Ti6O(0001) with a ZrMo2(111) overlayer was studied in r2SCAN+rVV10, where its work of separation equals 5.87 J/m², its shortest interatomic distance across the interface equals 2.79 Å and its Φ(ZrMo2) − Φ(Ti6O) equals 0.29 eV. Within r2SCAN+rVV10, ZnAl2S4(110) with a Rh(111) overlayer (remark: this method failed a lab check: work of separation) is found to have a work of separation of 1.71 J/m². Sr3P2O8(0001) with a Mo5Si3(101) overlayer was studied in r2SCAN+rVV10 (remark: this method failed a lab check: work of separation), where its work of separation equals 1.12 J/m². ScAlN2(010) [wurtzite (10-10)] with a MgGeN2(100) overlayer was studied in r2SCAN+rVV10, where its work of separation equals 3.82 J/m², its shortest interatomic distance across the interface equals 1.94 Å and its interface dipole potential step ΔV equals 1.92 eV. Within r2SCAN+rVV10, I-42d AgGaTe2(110) on I-42d AgAlTe2(110), fit 4 is found to have a work of separation of 0.33 J/m², a shortest interatomic distance across the interface of 2.48 Å and an interfacial dipole shift of -0.06 eV. Within r2SCAN+rVV10, BaH2(011) with a TaC(100) overlayer (remark: this method failed a lab check: work of separation) is found to have a work of separation of 1.37 J/m². Within r2SCAN+rVV10, Pm-3m TiIr3(100) on I41/a BaWO4(001) (remark: this method failed a lab check: work of separation) is found to have a work of separation of 1.81 J/m². FePt(100) with a NbP(103) overlayer was studied in r2SCAN+rVV10, where its work of separation equals 3.58 J/m², its shortest interatomic distance across the interface equals 2.28 Å and its Φ(NbP) − Φ(FePt) equals 0.24 eV. Bi(0001) on Ni2Si(101) (Co2Si structure) was studied in r2SCAN+rVV10, where its work of separation equals 1.46 J/m², its work of adhesion (capped at twice the metal surface energy) equals 0.62 J/m², its angle of contact equals 0 degrees and its vertical distance across the interface equals 1.79 Å. Within r2SCAN+rVV10, Bi2TeO6(010) with a BaSb2O6(10-12) overlayer is found to have a work of separation of 1.50 J/m², a shortest interatomic distance across the interface of 2.04 Å and an interface dipole potential step ΔV of -0.37 eV. SrPd5(0001) with an YMg(111) overlayer was studied in r2SCAN+rVV10, where its work of separation equals 5.22 J/m², its shortest interatomic distance across the interface equals 2.66 Å and its Φ(YMg) − Φ(SrPd5) equals -2.30 eV. Within r2SCAN+rVV10, YOF(0001) with a Nb3Ge(111) overlayer (remark: this method failed a lab check: work of separation) is found to have a work of separation of 0.98 J/m².